Within HSE06, the (10-10) facet of La3AgGeS7 (P63, hexagonal) (terminated by S over S and La, from the bulk band edges) is found to have an EA of 3.46 eV.